Simulation summary

formula  case  method  remark  ¹⁷O quadrupole coupling constant (C_Q) [MHz]
InGaZnO₄ with an amorphous structure  O atom (bonded to 1 In, 1 Ga and 2 Zn; 2.74 Å from the defect) at an O vacancy (charge +2; the missing O was bonded to 2 In and 2 Ga; nearest metals Ga at 2.2 Å, In at 2.3 Å, Ga at 2.3 Å, In at 2.7 Å and Zn at 3.0 Å)  HSE06 on r²SCAN geometries  such values missed their lab check; a learned potential made the glass; includes a lasting rearrangement of the glass  -3.00